Simulation summary

At the r²SCAN ΔSCF on r²SCAN+rVV10 geometries level, a surface Ta atom (bonded to 5 N, and to Pt of the adsorbate; 0.5 Å below the adsorbate-free surface's top heavy atom) beside intact adsorbed Pt(MeCp)Me3 on bare cubic TaN(100), distorted (coverage 0.65 per nm²) (remark: its lab check passed, but had no case like this; the thin slab distorts; the surface is metastable, as it has a lower form; partly dissociated, with a bond stretched by over 18%; the slab is probably too thin, so it may be 0.4 eV off) shows an E<sub>B</sub>(Ta 4f7/2) − E<sub>B</sub>(substrate Ta 4f7/2) of 0.08 eV, an initial-state contribution to the substrate-referenced tantalum 4f7/2 binding-energy shift of 0.05 eV and a Ta 4f7/2 XPS shift due to final-state effects, measured from the substrate's own peak of 0.03 eV.